Task: estimate the DFT-r2SCAN result for corundum-type lutetium sulfide (remark: doubtful).
Answer: conduction-band effective mass 0.91 m_e